crystal, space group, functional, average volume per atom [Å^3/atom]
Lu2Co15Ru2, Cm, DFT (r2SCAN), 12.7